Computed values

crystal, case, theory, remark, bulk-referenced IP of the surface with the higher vacuum energy [eV], ionization energy from the bulk VBM at the surface with the lower vacuum level [eV]
free-standing (100) slab of tetragonal (P42/nmc) Hf₀.₅Zr₀.₅O₂ with 8 cation layers, "indexed with a = 3.6 Å, b = 3.6 Å, c = 5.2 Å, alternating Hf/Zr planes, (1×2) surface cell, unpassivated", r2SCAN+rVV10, the same calculation in HSE06 missed its lab check; it may have no barrier to the lower form; only metastable; the k-mesh can miss a band edge, 7.12, 6.74